DFT results

Crystal, Symmetry, Case, Theory, Remark, Result, measured
Rb₃CuI₂, Immm, +1% (001) biaxial strain, r2SCAN+D3(BJ)-ATM, -, energy relative to the unstrained structure 0.546 meV/atom; mean in-plane stress σ_∥ (positive = tensile) 0.182 GPa, -
YCN₂F, Cmcm, -, DFT (PBEsol), -, V/N 11.5 Å³/atom, -
Cr₂MoIr₆Zn₃, Cmmm, -, DFT (PBEsol), -, "average DOS within approximately ±0.4 eV of the Fermi level 0.633 states/eV per atom; Hill shear modulus 131.1 GPa; Young's modulus E in the Hill approximation 337.8 GPa; Γ-point frequency of the computational cell's topmost phonon branch 278.9 1/cm; energy of mixing ΔE_mix (reference states: MoIr₂Zn and CrIr₂Zn, both in space group P4/mmm) 6.941 meV/atom; Hill-averaged Poisson ratio 0.288", -
Ta₃Cr₂, I4/mmm, lattice fixed to that of Ta₃Mo₂, DFT (PBEsol), -, lowest optical phonon frequency at Γ (imaginary shown as negative) 44.94 1/cm, -
Cd₄S₃Se, I4/mmm, +2% [100] uniaxial strain, MACE-MPA-0 (machine-learned potential), -, V/N 21.8 Å³/atom, -
Ta₂MnVPt₄, Cmmm, -, OFR2, doubtful, average DOS within approximately ±0.4 eV of the Fermi level 0.652 states/eV per atom; spin polarisation in the vicinity of the Fermi level -6.57 %; largest atomic spin magnetic moment 3.051 μ_B, -
PbSi₅, Imm2, -, DFT-LDA, doubtful: it includes the strain energy of another functional's geometry, heat of formation 0.19 eV atom⁻¹, -
Ta₂Zr₂VN₅, P6̄m2, -, DFT (r2SCAN), -, average DOS within approximately ±0.2 eV of the Fermi level 0.398 states/eV per atom, -
CoZnSi, P21/m, -, hybrid DFT (HSE06), -, average DOS within approximately ±0.2 eV of the Fermi level 0.296 states/eV per atom, -
CuNb2Sb3, P-4m2, +1.5% uniaxial strain along [001], r2SCAN+SOC, -, V/N 20.0 Å³/atom, -
Ba₄Hf₃O₁₀, I4/mmm, -, WC, -, calculated E_g 3.57 eV, -
TaRh₂B₄, Immm, -0.75% [001] uniaxial strain, DFT (PBEsol), -, lowest optical phonon frequency at Γ (imaginary shown as negative) 115.2 1/cm, -
Sr₂BiH₂, I4/mmm, -, BEEF-vdW, -, V/N 24.4 Å³/atom, -
Cr₂Se₃, R3̄c, -, DFT (r2SCAN), -, unit-cell parameter a 6.369 Å; length of lattice vector c 17.12 Å; density 5.649 g/cm³; nearest-neighbor distance averaged over all atoms 2.520 Å, "Cr2Se3 (M (monoclinic, I2/m), C2/m): density 5.8 g/cm³"
InGaBi₂, P4̄m2, lattice fixed to that of InGaSb₂, DFT-LDA, -, average DOS within approximately ±0.2 eV of the Fermi level 0.064 states/eV per atom, -
BaInGeH, P3m1, -, DFT (r2SCAN), -, CBM effective mass 0.05 m_0, -
Si2C3, I-4m2, at 2.5 GPa, TASK, -, "calculated direct gap E_g,dir 2.107 eV", -
In2Cu, C2/c, -, hybrid DFT (HSE06), -, V/N 20.7 Å³/atom, -
In4GaP3As2, R3m, -, GFN1-xTB (tight binding), -, bulk modulus K 63 GPa, -
AgSn₂, Fm3̄m, -, DFT (r2SCAN), doubtful, average DOS within approximately ±0.2 eV of the Fermi level 0.494 states/eV per atom; average Fermi velocity 10.96 10⁵ m/s, -
La₂InGe₃Al₄, Amm2, -, DFT (PBEsol), -, heat of formation -0.39 eV atom⁻¹, -
MoVTe4, P-6m2, -3% uniaxial strain along [1-100], B3LYP, doubtful, calculated E_g 1.04 eV, -
KBC, P6̄m2, -, hybrid DFT (HSE06), doubtful: it includes the strain energy of another functional's geometry, heat of formation 0.25 eV atom⁻¹, -
Al₂NP, P3m1, +1% (0001) biaxial strain, DFT (r2SCAN), -, out-of-plane strain normal to (0001) -0.642 %, -
Mo₃WN₂, Pmm2, -1% [001] uniaxial strain, PET-OMat-S (machine-learned potential), -, V/N 12.1 Å³/atom, -
Mg₂Cd₂HgSeTe₄, Cm, -1% (010) biaxial strain, DSH, -, calculated E_g 2.00 eV, -
In₂GaAlO₆, P6̄m2, -, PBE0, -, calculated E_g 4.20 eV, -
Ba₂RuCdO₆, C2/m, -, LAK, -, net magnetization 0.20 Bohr magnetons per atom, -
CaLiLuIn, F4̄3m, -, HSE12s+SOC, -, stiffness matrix element C44 40.57 GPa; Hill-averaged Poisson ratio 0.198; aggregate compressional wave velocity V_P 3.889 km/s; v_t (polycrystal) 2.387 km/s; Debye temperature Θ_D from the average sound velocity 262.9 K, -
Ti2MoS5Se, P3m1, -, GFN1-xTB (tight binding), doubtful: it relaxed to a cell whose proportions differ from the given one's by over 8%, lowest optical phonon frequency at Γ (imaginary shown as negative) 18.97 1/cm, -
Cd₂SnSiBi₄, I4̄, -, DFT (PBEsol), -, bulk modulus K 39 GPa, -
TaVIr2, I-4m2, -, DFT (PBEsol), -, lowest optical phonon frequency at Γ (imaginary shown as negative) 113.1 1/cm, -